compound, symmetry, case, method, remark, q_max (stable charge states) [e], minimum stable charge state [e]
cubic Ga7AlAs8, F-43m, "point defect S_As, ordered alloy, 16e Wyckoff site, mixed Al1Ga3 coordination shell, average bond length 2.45 Å", DD-RSH-CAM, this method missed its lab check, 1, 0.00